Calculated properties

We ran PET-OMAD-S (machine-learned potential) on V substituting for Ti in ScTi2Fe3 (space group P4/mmm) (1 in 8) and found that its ΔE_sub is 0.23 eV.

When Ba3Pb5Si4O16 (space group Pm, #6) is calculated with DFT-PBEsol (remark: doubtful: the cell and its end members may not have kept one structure), the energy relative to the composition-weighted average of Ba2SiO4 and Pb2SiO4 in their Pnma forms is -15.89 meV/atom.

When In substituting for Mg in BaMgGa (space group P4/nmm) (1 in 8) is calculated with GAM, the electronic density of states near the Fermi level (within about 0.4 eV) is 0.711 states/eV per atom.

We ran DFT-PBEsol on Ga substituting for Si in Zn3Si3WO12 (space group R3) (1 in 6) and found that its total spin magnetic moment of the cell is 1 μ_B and its maximum site-projected spin moment is 0.456 μ_B.